Simulation summary

Ca2MgAg4Zn3 [No. 115] by r²SCAN => plasma frequency 5.88 eV, rms Fermi velocity 7.88 ×10⁵ m/s, resistivity times mean free path 12.0 ×10⁻¹⁶ Ω m², lowest plasma frequency 5.65 eV, highest plasma frequency 5.99 eV, resistivity times mean free path along best axis 11.5 ×10⁻¹⁶ Ω m²
Rh2Ga [No. 139] by r²SCAN => plasma frequency 5.46 eV, rms Fermi velocity 3.60 ×10⁵ m/s, resistivity times mean free path 7.24 ×10⁻¹⁶ Ω m², lowest plasma frequency 4.32 eV, highest plasma frequency 5.95 eV, resistivity times mean free path along best axis 6.25 ×10⁻¹⁶ Ω m²